Q: What does HSE06 hybrid DFT give for the Ti–Sc complex (Ti(Hf)–Sc(Hf)) in HfZrO₄ in Pc (polar orthorhombic phase, Hf and Zr in alternate (001) planes, charge 0, spin 1/2, about C1 symmetry, nucleus: Ti with 7 O at 1.86 to 2.34 Å, part of the defect, 2.16 Å from the atom with the most spin) (remark: transition-metal guests' couplings missed their lab check; a lower, rearranged state exists; the orbital term is left out, and may be large)?
A: The axial ⁴⁷Ti hyperfine coupling b (A∥ = a + 2b) is -0.24 MHz.

Q: What does HSE06 hybrid DFT give for Ga on Ti's site next to interstitial H in rutile TiO2 in P42/mnm (charge -1, spin 1/2, about C1 symmetry, nucleus: Ti with 6 O at 1.95 to 2.04 Å, with the most spin) (remark: hardly checked against measurements for such a metal; the orbital term is left out, and may be large)?
A: The axial ⁴⁷Ti hyperfine coupling b (A∥ = a + 2b) is 13.3 MHz.

Task: estimate the DD-PBE0 on HSE06 geometries result for Ti on Mg's site next to a vacancy of O in MgO in Fm-3m (charge -1, spin 3/2, about C4v symmetry, nucleus: Ti with 5 O at 2.23 to 2.36 Å, part of the defect and with the most spin) (remark: transition-metal guests' couplings missed their lab check; the orbital term is left out, and may be large).
Answer: axial ⁴⁷Ti hyperfine coupling b (A∥ = a + 2b) 1.20 MHz

Q: What does HSE06 hybrid DFT give for Sc on Hf's site next to Ti on Hf's site in HfO2 in Pca21 (charge 0, spin 1/2, about C1 symmetry, nucleus: Ti with 7 O at 1.98 to 2.28 Å, part of the defect, 2.03 Å from the atom with the most spin) (remark: transition-metal guests' couplings missed their lab check; a lower, rearranged state exists; the electron may be partly the host's own; the orbital term is left out, and may be large)?
A: The axial ⁴⁷Ti hyperfine coupling b (A∥ = a + 2b) is -0.20 MHz.

Q: What does DD-PBE0 on HSE06 geometries give for the Ti–Cl complex (Ti(Si)–Cl(C)) in 4H-SiC in P6₃mc (4H polytype, charge +1, spin 1, on the quasi-cubic site of C and the quasi-cubic site of Si, about Cs symmetry, nucleus: Ti with 4 C at 1.96 to 2.38 Å, 1 Cl at 2.41 Å and 1 Si at 2.63 Å, part of the defect and with the most spin) (remark: transition-metal guests' couplings missed their lab check; the ground state is unsure; the orbital term is left out, and may be large)?
A: The axial ⁴⁷Ti hyperfine coupling b (A∥ = a + 2b) is 5.68 MHz.